Simulation summary

According to DFT-LDA, GeO₆Y₂Zn [R3̄, #148] has a hole effective mass (harmonic mean over directions) of 1.595 m_0.

According to mBJ, Cd4SSe2Te [P3m1] has a hole effective mass (harmonic mean over directions) of 0.445 m_0.

According to DFT (PBEsol), Bi₅O₈SSb [P1, #1] has a hole effective mass (harmonic mean over directions) of 1.845 m_0, a VRH shear modulus G of 21.62 GPa, a modulus of elasticity (Hill average) of 47.05 GPa, a largest normal-mode wavenumber at the simulation cell's Brillouin-zone center of 613.3 cm-1, a Poisson's ratio (Voigt–Reuss–Hill average) of 0.088 and a v_L (polycrystal) of 2.407 km s⁻¹.

At the MVS level, CaAlNO [Pmc21] shows a hole effective mass (harmonic mean over directions) of 1.246 m_0.

According to r²SCAN+D3(BJ), Ga₂N₅Sc₂Y [R3̄m, #166] has a hole effective mass (harmonic mean over directions) of 0.683 m_0.

At the rVV10 level, Li2TeI4Br2 [C2] (remark: doubtful) shows a hole effective mass (harmonic mean over directions) of 0.647 m_0.

According to DFT-LDA, Ba3PCl3 [Pm-3m] has a hole effective mass (harmonic mean over directions) of 0.347 m_0.

According to DFT (PBEsol), CsLiCu2Br4 [I222] has a hole effective mass (harmonic mean over directions) of 1.511 m_0, a VRH shear modulus G of 4.02 GPa, a modulus of elasticity (Hill average) of 10.63 GPa, a Poisson's ratio (Voigt–Reuss–Hill average) of 0.324 and a v_L (polycrystal) of 1.976 km s⁻¹.

According to DFT (r2SCAN), Ca₃STe₂ [I4/mmm, #139] has a hole effective mass (harmonic mean over directions) of 0.370 m_0.

According to r²SCAN+D3(BJ), HgLiRbTe [F4̄3m, #216] has a hole effective mass (harmonic mean over directions) of 0.576 m_0.

At the DFT (r2SCAN) level, La2S2HF [P-6m2] shows a hole effective mass (harmonic mean over directions) of 1.043 m_0 and a largest normal-mode wavenumber at the simulation cell's Brillouin-zone center of 982.8 cm-1.

At the hybrid DFT (HSE06) level, BaSrSn2Se4 [P2/m] (remark: doubtful) shows a hole effective mass (harmonic mean over directions) of 0.334 m_0.